Computed values

[LAK on r2SCAN geometries] non-crystalline In–Ga–Zn oxide with [In]:[Ga]:[Zn] = 5:1:6, O atom (bonded to 2 In and 2 Zn; 3.22 Å from the defect) at an O vacancy with one H 2.1 Å away (charge -1; as H on metal; the missing O was bonded to 2 In and 2 Zn; the metals nearest to the vacant site are In at 1.4 Å, Zn at 2.2 Å, Zn at 2.6 Å, Zn at 2.7 Å and In at 2.7 Å) (remark: such values missed their lab check; a learned potential made the glass; the structure isn't a minimum in HSE06; it may ionize in a larger cell; metals trap two of the electrons, and in HSE06 such forms are almost never as stable as charge +1): oxygen-17 quadrupolar coupling C_Q = 2.46 MHz
[RPBE//rev-vdW-DF2] reaction Cu(hfac)(cod)(g) → Cu(s) + 41/4 C(s) + CO2(g) + 7/4 CH4(g) + 6 HF(g), cod: 1,5-cyclooctadiene, hfac: hexafluoroacetylacetonate (remark: this method missed its lab check, putting depositions too far uphill): ΔE_elec of reaction = -5.75 eV, reaction free energy at 200 °C with each gas at 1 bar = -11.29 eV, reaction free energy at 300 °C with each gas at 1 bar = -12.34 eV, reaction free energy at 400 °C with each gas at 1 bar = -13.39 eV
[PBEsol ΔSCF on r2SCAN+rVV10 geometries] (-111)-oriented monoclinic ZrO2 after surface hydroxylation (4.5 × 10¹⁴ OH/cm² in bridging sites), C atom (bonded to 2 H, O and C) of intact adsorbed SiMe3(OEt), adsorbed at a surface density of 0.75 × 10¹⁴ per cm² (remark: its lab check passed, but had no case like this; a bond of the surface opens): EB(C 1s) (adsorbate-free surface E_vac = 0, calibrated to one experimental line) = 291.73 eV
[RPBE] a single Pt adatom on Ni(111) under 1.5% of biaxial tension: hcp−fcc hollow-site energy difference = 0.032 eV
[transition-state theory on HSE06-D3(BJ)//r2SCAN+rVV10 with a ωB97M-V cluster correction] OH-terminated α-cristobalite SiO2(101) with 4.9 OH nm⁻² as single silanols, reaction Sn-O-H* + InMe3 → Sn-O-InMe2* + CH4 (next cycle's ligand exchange; following O-H* + SnCl4 → O-SnCl3* + HCl and then O-SnCl3* + H2O → O-SnCl2(OH)* + HCl and then O-SnCl2(OH)* + H2O → O-SnCl(OH)2* + HCl and then O-SnCl(OH)2* + H2O → O-Sn(OH)3* + HCl; the grafted Sn is bonded to one O and one OH of the surface), 1.63 nm² surface cell (remark: r2SCAN+rVV10 missed its lab check on barriers; other bonds change too; the starting surface has a lower form): log10 surface reaction rate constant (s⁻¹, from the adsorbed state, 400 °C) = 5.9
[r2SCAN + Kubo-Greenwood on PBEsol geometries] CoAl (Pm-3m), antisite disorder, long-range order parameter 0.91, where 1 is ordered and 0 random, begun with parallel moments, atoms at rest, averaged over directions (remark: not checked against measurements; from only two cells; a cell was relaxed with other moments than it ended with; this functional tends to overestimate metals' moments): single-spin-channel residual resistivity ρ0 (spin parallel to the initial magnetisation) = 130 micro-ohm cm, residual electrical resistivity of the down-spin subband alone (initial moments taken as spin up) = 600 micro-ohm cm
[r2SCAN+rVV10] one He atom on free-standing pristine monolayer 1H-MoSe2, in its well within the opening: largest antiparallel local magnetic moment (magnitude, within the PAW sphere) = 0.80 Bohr magnetons, magnitude of the largest atomic moment in its PAW sphere = 0.80 Bohr magnetons
[r2SCAN-D4//ωB97X-D3(BJ)] gas-phase dissociative ionization e⁻ + V(NMe2) → V + NMe2⁺ (rearranged) + 2 e⁻ (remark: not checked against measurements; a ground state's spin is unsure): thermochemical threshold at 0 K = 9.48 eV
[rev-vdW-DF2] the reaction RhCl(PF3)2* → Rh(PF3)2* + Cl* on Rh(211) precovered with 4.5 Si per nm², 1.78 nm² cell (remark: this method missed its lab check on clean surfaces' barriers; the barrier may be far too high, as the path may not begin at the reactant's lowest pose; the barrier may be far too high, as the top wasn't joined to the reactant; no saddle, as the path falls straight to the products): maximum energy along the proposed reaction path, relative to the gas-phase reactant = -3.90 eV
[HISS + transition-state theory with a kT/h prefactor] regular O atom near the interface of SiO2 on Si0.75Ge0.25(001) strained to Si, 0.5 Å into the amorphous SiO2 from interface 2, total charge +1, reaction: H in a bond of the channel → H on the interface's O (remark: one path at one site in one model; an end point may not be fully relaxed; more than one step, with one saddle converged; not checked against measurements): log10 kr (s⁻¹, ZPE-corrected, T = 125 °C) = -1.4, log10 kr (s⁻¹, ZPE-corrected, T = 400 °C) = 4.7
[harmonic transition-state theory on rev-vdW-DF2] MoO2Br2(ads) → MoO2Br(ads) + Br(ads) on tetragonal MoSi2(112) (Si termination, Si precoverage 16.9 nm⁻²), 1.24 nm² surface supercell (remark: this method missed its lab check on clean surfaces' barriers; the surface itself rearranges; the layer rearranges into a lower form than its reference; the layer has a lower arrangement that the search missed; counts from the reactant's rearranged layer; the top may be too high, as its layer is in a higher form than the reactant's; may be too fast, as any rise to the separated fragments isn't counted): log₁₀ of the forward rate constant kf (s⁻¹) at 200 °C = 11.3, log₁₀ of the forward rate constant kf (s⁻¹) at 300 °C = 11.5, log₁₀ of the forward rate constant kf (s⁻¹) at 400 °C = 11.7
[DFT (r2SCAN)] ordered Hf0.5Zr0.5O2 (Pc), Si-Ta pair (SiHf–TaHf), +1 charge state, polar o-phase, Hf and Zr ordered on alternate (001) planes (remark: such values missed their lab check): initial-state O 1s core-level binding energy shift relative to the pristine crystal for an atom 4.1 Å from the defect center = 0.33 eV, initial-state O 1s core-level binding energy shift relative to the pristine crystal for an atom 4.2 Å from the defect center = 0.06 eV
[PBE0-D3(BJ)//ωB97X-D3(BJ)] MoBr4···SiF2 reactant complex on the gas-phase insertion pathway to Mo(SiBrF2)Br3, spin multiplicity 3 (remark: not checked against measurements): relative enthalpy at 298 K (vs. separated reactants) = -23.3 kJ/mol
[LC-ωPBE-D3(BJ)/SMD//B3LYP-D4] hydrolytic Si–O bond cleavage in the aluminum silicate cluster Si(OH)3-OAl(OH)2(H2O) with aqueous H3O⁺ as the acid, 3 additional explicit H₂O, etchant at 1 mol L⁻¹, associative reaction path (remark: this method missed its lab check; the change with temperature is unreliable; the metal has fewer neighbors than in many solids, so may react far more easily than its film; the metal may hold too few waters; forms with a further bridge, which can be much lower, were left out): log10 of the pseudo-first-order Eyring rate constant per bond in s⁻¹ at 80 °C and 1 mol/L etchant = 2.6, log10 of the pseudo-first-order Eyring rate constant per bond in s⁻¹ at 160 °C and 1 mol/L etchant = 3.4
[LAK on r2SCAN geometries] a-Ga2O3, O atom (bonded to 4 Ga at 1.83 to 2.03 Å), quenched sample no. 6, free of defects (remark: such values missed their lab check; a learned potential made the glass): oxygen-17 quadrupolar coupling C_Q = -1.93 MHz
[hybrid DFT (HSE06)] tetragonal rutile SnO2, In-In pair (InSn–InSn), charge -1, spin 1/2, about Cs symmetry, nucleus: In with 6 O at 2.09 to 2.25 Å, part of the defect, 2.25 Å from the atom with the most spin (remark: the isotropic part lacks core polarization): smallest-magnitude principal value of the ¹¹⁵In hyperfine tensor = -52.8 MHz, intermediate-magnitude principal value of the ¹¹⁵In hyperfine tensor = -54.0 MHz, A(¹¹⁵In) principal value (largest in magnitude) = -59.1 MHz